DFT results

In at the Σ9 (221)[1-10] symmetric tilt grain boundary in bcc Mo, one solute atom per 0.89 nm²
functional: RPBE
remark: the same calculation in r2SCAN missed its lab check
minimum segregation energy over all sites, relative to a substitutional site in bulk Mo (negative if bound): -1.27 eV